First-principles data

* Bi<sub>3</sub>Ca<sub>2</sub>Mg<sub>4</sub>Sb (space group Cm): PET-MAD-S 1.6+D3(BJ) (machine-learned potential) incompressibility 37 GPa
* BGa<sub>3</sub>In<sub>2</sub>Sb<sub>6</sub> (space group Pmm2): PET-OMat-S (machine-learned potential) incompressibility 45 GPa
* manganese selenide (MnSe) (space group Cmc2<sub>1</sub>): r²SCAN incompressibility 52 GPa
* BrClLiRb (space group R3m): SevenNet-l3i5+D3(BJ) (machine-learned potential) incompressibility 22 GPa